Calculated properties

At the HSE06 hybrid DFT level, Li2CuZnF8 (Cmmm) shows a computed minimum direct energy gap of 0.51 eV.
According to HSE06 hybrid DFT, LiFePtO4 (Imma) has a computed minimum direct energy gap of 2.72 eV and a computed E_gap with SO coupling of 2.75 eV.
According to r2SCAN meta-GGA, NaCd2AlF8 (Cmmm) has a computed minimum direct energy gap of 4.99 eV.
At the HSE06 hybrid DFT level, α-Hf(HPO4)2·H2O shows a computed minimum direct energy gap of 7.73 eV, a computed E_gap with SO coupling of 7.63 eV and a computed min. direct gap (incl. SOC) of 7.67 eV.
At the HSE06 hybrid DFT level, Li2ReCl6 (R-3) shows a computed minimum direct energy gap of 3.05 eV.
At the HSE06 hybrid DFT level, Rb2Mg3O4 (C2/c) shows a computed minimum direct energy gap of 4.63 eV and a computed E_gap with SO coupling of 4.60 eV.
According to HSE06 hybrid DFT, C7H10CuN2O6 (P-1) has a computed minimum direct energy gap of 2.89 eV.
At the HSE06 hybrid DFT level, Y2O2(O2) (C2/m) shows a computed minimum direct energy gap of 5.91 eV and a computed E_gap with SO coupling of 5.74 eV.
At the HSE06 hybrid DFT level, Ba2CeTcO6 (Fm-3m) shows a computed minimum direct energy gap of 2.50 eV.
According to HSE06 hybrid DFT, Sr4CoRe2O12 (R-3m) has a computed minimum direct energy gap of 2.15 eV and a computed E_gap with SO coupling of 2.05 eV.
At the HSE06 hybrid DFT level, GdY3Fe4O12 (Pm) shows a computed minimum direct energy gap of 3.65 eV.
According to HSE06 hybrid DFT, Y6AgGe2S14 (P1) has a computed minimum direct energy gap of 0.84 eV.